First-principles data

LAK on r2SCAN geometries run on amorphous InGaZnO4 of low density (4.75 g/cm³), O atom (neighbours Ga at 1.94 Å (which has 4 O), Zn at 2.00 Å (4 O), In at 2.17 Å (5 O), In at 2.25 Å (5 O); 1.8 Å from the defect) at an O vacancy (charge +2; the missing O was bonded to 2 In and 1 Ga; nearest metals Ga at 1.7 Å, In at 2.5 Å, In at 2.7 Å, Zn at 3.1 Å and In at 3.4 Å) (remark: such values missed their lab check; a learned potential made the glass) finished: ¹⁷O NMR quadrupolar coupling parameter C_Q = -2.10 MHz, electric-field-gradient (EFG) asymmetry η = 0.23
PBE0-D3(BJ)//ωB97X-D3(BJ) run on gas-phase dissociative electron attachment e⁻ + HfCl(OMe)3 → Hf(OMe)3⁻ + Cl (remark: not checked against measurements) finished: thermochemical threshold Eth(0 K) = 5.05 eV
DD-PBE0 on HSE06 geometries run on 4H-silicon carbide, O–B defect pair (O_i–B_C), 4H polytype, charge 0, spin 1/2, on the hexagonal site of C, about Cs symmetry, nucleus: O with 1 B at 1.40 Å and 2 Si at 1.63 to 1.85 Å, part of the defect, 1.4 Å from the atom with the most spin (remark: this charge is never the stable one) finished: isotropic ¹⁷O hyperfine constant A_iso = -56.4 MHz, ¹⁷O anisotropic HFCC A_aniso (A∥ = A_iso + 2A_aniso) = -14.6 MHz, eQV_zz/h at the ¹⁷O nucleus = 5.59 MHz, atomic spin population (Voronoi partitioning) = 0.091 electrons
HSE06 run on diamond cubic silicon (space group Fd-3m, No. 227), substitutional Mn dopant, net spin 2 μB at charge +1 and 3 μB at charge 0 (remark: may be a broken-symmetry spin state; from an extrapolated curve; such barriers missed their lab check, and real ones can be far lower) finished: classical thermal barrier for electron capture from the 1D configuration-coordinate model, starting charge state +1 = 1.73 eV, classical activation energy for hole capture at charge 0, from the CC diagram = 0.06 eV
r2SCAN run on Al-terminated θ-CuAl2(110) / 4 atomic planes of W2N (fcc metal with ordered N in half of its octahedral holes)(001) / Al-terminated θ-CuAl2(110) junction, listed from the bottom up, matched at 5:6:5 surface cells, strained by up to 3.7%, each crystal's close-packed rows turned from the last one's by 16° then 16° (remark: an idealized interface; a lower structure may exist) finished: interlayer separation d (W2N/upper CuAl2) = 1.88 Å, min. N-Al interatomic distance, W2N/CuAl2 (top interface) = 2.06 Å, min. N-Cu interatomic distance, W2N/CuAl2 (top interface) = 2.93 Å, min. W-Al interatomic distance, W2N/CuAl2 (top interface) = 2.56 Å, min. W-Cu interatomic distance, W2N/CuAl2 (top interface) = 2.54 Å
HSE06 ΔSCF on r2SCAN+rVV10 geometries run on hydroxyl-covered monoclinic HfO2(-111) with OH densities of 2.3 nm⁻² (terminal) and 2.3 nm⁻² (bridging), surface O atom (bonded to H and Hf, and to Hf of the adsorbate; donating an H bond to I; 0.1 Å above the adsorbate-free surface's top heavy atom) beside the adsorbed product of the step O-H* + HfI4 → O-HfI3* + HI, coverage 0.76 per nm² (remark: its lab check passed, but had no case like this; the product may have lower forms) finished: O 1s core-electron binding energy (CEBE) from the adsorbate-free substrate's vacuum level on a scale anchored to one measured line = 536.74 eV, O 1s CLS relative to the substrate component = 1.54 eV
RPBE//rev-vdW-DF2 run on atomic Si adsorbed on Mo(110) precovered with 14.3 Si per nm², 1.12 nm² cell (remark: the same calculation in rev-vdW-DF2 missed its lab check on clean surfaces; the surface itself rearranges; the layer rearranges into a higher form than its reference, and a lower one may exist) finished: formation energy referenced to gas-phase SiH4 and H2 = -0.02 eV, adsorption energy penalty vs. the clean surface (positive = weaker binding) = 0.87 eV
scalar-relativistic ωB97M-V run on an isolated pair of neutral Ti and Kr atoms, lowest electronic state found, head-on collision, by centre-of-mass energy (remark: not checked against measurements) finished: internuclear separation at closest approach for E = 1 eV = 2.367 Å, internuclear separation at closest approach for E = 3 eV = 2.020 Å, internuclear separation at closest approach for E = 10 eV = 1.688 Å, internuclear separation at closest approach for E = 30 eV = 1.388 Å, internuclear separation at closest approach for E = 100 eV = 1.069 Å, internuclear separation at closest approach for E = 300 eV = 0.808 Å
harmonic transition-state theory on optB88-vdW//rev-vdW-DF2 run on dissociation of adsorbed Al(N(CH3)2)2Br into adsorbed Al(N(CH3)2)2 and Br on Al-terminated Al3Ta(110) (remark: the same calculation in rev-vdW-DF2 missed its lab check on barriers) finished: log10 of the forward rate coefficient in s⁻¹ at 200 °C = 7.5, log10 of the forward rate coefficient in s⁻¹ at 300 °C = 8.5, log10 of the forward rate coefficient in s⁻¹ at 400 °C = 9.1, base-10 logarithm of the per-site reverse rate constant in s⁻¹ at 300 °C and unit coverages = 12.4, log10 of the reaction probability per incident gas molecule at 300 °C = 0.0
r2SCAN + dilute-defect thermodynamics run on palladium silicide (Pd2Si) (space group P-62m, No. 189), 0.2 at.% excess Si (remark: this method missed its lab check on diffusion in compounds; a lower path may exist; may depend on the cell's size; the crystal distorts easily, so it may depend on the cell) finished: effective activation energy for divacancy-mediated diffusion in the basal plane at 300 °C (formation + migration) = 3.34 eV
harmonic transition-state theory on optB88-vdW//rev-vdW-DF2 run on the reaction SiCl2* → SiCl* + Cl* on Si-terminated TaSi2(10-12) (remark: the same calculation in rev-vdW-DF2 missed its lab check on barriers; the saddle is mainly another motion than the bond's breaking) finished: log10 of the forward rate coefficient in s⁻¹ at 200 °C = 8.6, log10 of the forward rate coefficient in s⁻¹ at 300 °C = 9.2, log10 of the forward rate coefficient in s⁻¹ at 400 °C = 9.6, base-10 logarithm of the per-site reverse rate constant in s⁻¹ at 300 °C and unit coverages = 4.5, log10 of the reaction probability per incident gas molecule at 300 °C = 0.0
LAK on r2SCAN geometries run on Ga2O3 (amorphous), O atom (bonded to 3 Ga; to 4 Ga without the defect; 2.60 Å from the defect) at an O vacancy (charge 0; the missing O was bonded to 3 Ga; nearest metals Ga at 1.7 Å, Ga at 1.9 Å, Ga at 3.1 Å, Ga at 3.2 Å and Ga at 3.7 Å) (remark: such values missed their lab check; a learned potential made the glass; includes a lasting rearrangement of the glass) finished: ¹⁷O NMR quadrupolar coupling parameter C_Q = 6.19 MHz
r2SCAN+rVV10//rev-vdW-DF2 run on Rh(C2H4)2(acac) adsorbed on Rh(111), acac: acetylacetonate (remark: the same calculation in rev-vdW-DF2 missed its lab check on binding energies; the slab's lower magnetic state isn't used) finished: ΔG_ads (harmonic approximation, 200 °C, 10 Pa) = -1.58 eV, ΔG_ads (harmonic approximation, 300 °C, 10 Pa) = -1.25 eV, ΔG_ads (harmonic approximation, 400 °C, 10 Pa) = -0.93 eV
r2SCAN run on Cu (space group Fm-3m), N trapped at a vacancy, N next to 5 Cu finished: lowest of the three local vibrational mode energies of N (host atoms fixed) = 36 meV, N vibrational energy ħω (middle of three modes, frozen host lattice) = 70 meV, ħω_max of the three N modes (fixed host) = 70 meV
ωB97M-V//ωB97X-D3(BJ) run on gaseous NO, name: nitric oxide finished: N 2p weight in the hole orbital created by vertical ionization = 62 %, O 2p weight in the hole orbital created by vertical ionization = 37 %, root-mean-square (RMS) radius of the orbital from which the electron is removed in vertical ionization = 1.1 Å
optB88-vdW//rev-vdW-DF2 run on the reaction NH2NH* → NH2N* + H* on Ir(111) (remark: not checked against measurements) finished: surface reaction energy ΔE, each adsorbate in its own cell = 0.19 eV
LAK ΔSCF on r2SCAN geometries run on amorphous In-Ga-Zn oxide (In:Ga:Zn = 1:4:1), O atom (neighbours Ga at 1.83 Å (which has 5 O), Ga at 1.90 Å (3 O), Ga at 1.92 Å (5 O); 2.64 Å from the defect) at an O vacancy holding one H (charge -1; as H on metal; the missing O was bonded to 1 In and 2 Ga; nearest metals Ga at 1.4 Å, In at 1.9 Å, Ga at 2.1 Å, In at 3.4 Å and Ga at 3.5 Å) (remark: not checked against measurements; a learned potential made the glass; metals trap two of the electrons, and in HSE06 such forms are almost never as stable as charge +1; without the cell's charged background, about 0.2 eV higher per unit of positive charge) finished: ΔEB(O 1s) with respect to the pristine-film O average = -0.46 eV
RPBE//rev-vdW-DF2 run on an adlayer of atomic N on Ru(0001), 1.02 nm² cell finished: integral formation energy per adsorbate at 13.8 nm⁻², referred to gaseous N2 = 0.43 eV, integral formation energy per adsorbate at 15.7 nm⁻², referred to gaseous N2 = 0.66 eV
harmonic transition-state theory on optB88-vdW//rev-vdW-DF2 run on step Al(C2H5)* + H* ⟶ C2H6* + Al* on the mixed Al/Ni-terminated NiAl(110) slab (remark: the same calculation in rev-vdW-DF2 missed its lab check on barriers) finished: log10(kf/s⁻¹) at 200 °C, per site at unit coverages = -5.3, log10(kf/s⁻¹) at 300 °C, per site at unit coverages = -2.1, log10(kf/s⁻¹) at 400 °C, per site at unit coverages = 0.1, base-10 logarithm of the per-site reverse rate constant in s⁻¹ at 300 °C and unit coverages = 1.8
PBE0-D3(BJ)/SMD//B3LYP-D4 with no outer waters run on aqueous conversion of [Hf(CHO2)(OH)3(H2O)2] (distorted octahedral, singlet, ligand bound by 1 carboxyl O) to [Hf(CHO2)(OH)3(H2O)] (octahedral, singlet, ligand bound by 2 carboxyl O), balanced by liquid water; ligand, in any protonation state: formate (remark: not checked against measurements) finished: ΔG⦵ at 25 °C = 13.4 kJ mol⁻¹
PBEsol run on wz-AlN:Zn,Si with 4.17% Zn and 4.17% Si as percentages of all cation sites, stress-free, one quasi-random Al44Zn2Si2N48 cell (remark: the same calculation in HSE06 missed its lab check) finished: calculated Eg (counting any defect levels) = 3.66 eV
HSE06 (partly with r2SCAN force constants) + T-matrix and Boltzmann transport run on wurtzite aluminum nitride (space group P6_3mc, No. 186), vacancy on Al's site, charge -3, no free-carrier scattering, 1e20 defects/cm³, averaged over directions (remark: the same calculation in r2SCAN missed its lab check on dopants that give free carriers; the defect's scattering is probably a little low; a lower structure may have been missed; this charge state may not be the stable one) finished: κL at 200 K = 196 W/m·K, κL at 400 K = 108 W/m·K, κL at 600 K = 77.7 W/m·K
CCSD(T)//PBE0-D3(BJ) run on gas-phase reaction Ga(NMe2) → Ga + NMe2 (remark: not checked against measurements) finished: BDE_298 = 308.3 kJ mol⁻¹
binary-encounter-Bethe (BEB) theory on Hartree-Fock orbitals with an ωB97M-V threshold run on gaseous AsMe2(iPr), name: isopropyldimethylarsine (remark: not checked against measurements) finished: total electron-impact ionization cross section at 10 eV = 0.444 Å², total electron-impact ionization cross section at 12 eV = 1.13 Å², total electron-impact ionization cross section at 15 eV = 2.73 Å², total electron-impact ionization cross section at 20 eV = 6.80 Å², total electron-impact ionization cross section at 30 eV = 12.7 Å², total electron-impact ionization cross section at 50 eV = 17.3 Å²